Computed values

Ni2PdIn [P4/mmm, tetragonal] by DFT-r2SCAN (remark: doubtful) → mean carrier speed at the Fermi energy 3.070 10⁵ m/s
KRbAuBr3F [Pm] by optB88-vdW → mean density of states in a window of roughly ±0.2 eV centred on E_F 0.422 states/eV per atom
Ti6AgSn2 [P-62m, hexagonal] by DFT-PBEsol → E_f -0.17 eV atom⁻¹
CsLiMgTe2 [I-4m2, tetragonal] by DFT-PBEsol → electron effective mass m* 0.36 m_0
InGa4PSb4 [I-4, tetragonal] by BEEF-vdW → E_f -0.17 eV atom⁻¹
Ca3Al2Se6 [R3] by BLYP → electron effective mass m* 0.32 m_0
TiAl2Si [I4/mmm, tetragonal], with the lattice vectors of ZrAl2Si by DFT-PBEsol → electrical resistivity at 300 K 42.9 uOhm cm
Cu2AlGaSe4 [I-4, tetragonal] by DFT-r2SCAN (remark: without LO-TO splitting) → top zone-centre optical mode 348 cm-1
KB3S5 [P1] by DFT-PBEsol → isotropic shear modulus μ (Hill approximation) 9.89 GPa, Young's modulus E in the Hill approximation 25.94 GPa, Poisson's ratio (Voigt–Reuss–Hill average) 0.311, speed of sound (longitudinal, polycrystalline) 4.145 km s⁻¹, polycrystalline transverse sound velocity 2.172 km s⁻¹
MgAuPd2 [P4/mmm, tetragonal] by PET-OMat-S (machine-learned potential) → volume 16.2 Å³/atom
LiTaRuPb [F-43m, cubic] by rMS-RPBEl → hole conductivity effective mass (directional harmonic mean) 0.604 m_0
Al4AsSb3 [P-4m2, tetragonal], uniaxial strain ∥ [100]: -1% by PET-MAD-S 1.6 (machine-learned potential) → strain energy E_s 0.723 meV/atom, longitudinal stress in uniaxial tension (+) or compression (−) -0.821 GPa